Simulation summary

[rev-vdW-DF2] F/ScSi(010) (Sc-terminated surface), axes c < a < b, the most weakly bound atom of an adsorbed layer of 5.2 F atoms/nm² (3 per cell), with the others left on the surface, most stable site: height of F above the clean surface's top atoms = 2.18 Å, distance from F to the nearest Sc = 1.86 Å, distance from F to the nearest other F of the layer = 3.91 Å, Bader charge of F = -0.69 e
[rev-vdW-DF2] Cu(111) with subsurface interstitial F, the most weakly bound atom of an adsorbed layer of 5.9 F atoms/nm² (3 per cell), with the others left on the surface, most stable site 2.15 to 4.3 Å deep (remark: a host atom moved far off its site; metastable, as a structure with a displaced host atom lies lower): height of F above the clean surface's top atoms = -2.29 Å, distance from F to the nearest Cu = 2.00 Å, distance from F to the nearest other F of the layer = 4.05 Å, Bader charge of F = -0.74 e